DFT-PBEsol run on RuGa2 in Fddd finished: volume = 14 Å³/atom